Q: What does ωB97M-V//r2SCAN+rVV10 give for the reaction O-H* + RuCpEt(CO)2 → O-Ru(C5H5)(CO)2* + C2H6 (RuCpEt(CO)2 = dicarbonyl(cyclopentadienyl)(ethyl)ruthenium) at a full inhibitor layer of (dimethylamino)trimethylsilane (bound by SiMe3(NMe2) + H* → SiC3H9* + C2H7N; 2.8 per nm²), less one molecule per cell, on amorphous SiO₂ film surface with an areal OH density of 4.1/nm² (1.45 nm² of surface per supercell) (remark: not checked against measurements; a spectator ligand has slipped on or left its metal; one patch of a glass that a learned potential made; the slab has a lower form)?
A: The energy of the transition state with respect to the separated reactants is 2.20 eV, the ΔE‡ (from the adsorbed state) is 2.97 eV and the change in transition-state energy on inhibition, inhibited minus uninhibited, most favourable site on each surface is 2.14 eV.

Q: What does rev-vdW-DF2//r2SCAN+rVV10 give for the reaction Ru(cymene)(chd) → C16H21Ru* + H* (by C-H scission; Ru(cymene)(chd) = (1,3-cyclohexadiene)(p-cymene)ruthenium) at a full inhibitor layer of acetylacetone (enol) (bound by Hacac → C5H7O2* + ½ H2; 2.5 per nm²), less one molecule per cell, on bare Ru(0001) (1.57 nm² cell) (remark: not checked against measurements; the top may be a constrained point on the way into the layer)?
A: The energy of the transition state with respect to the separated reactants is 0.16 eV, the ΔE‡ (from the adsorbed state) is 1.04 eV and the change in transition-state energy on inhibition, inhibited minus uninhibited, most favourable site on each surface is 1.99 eV.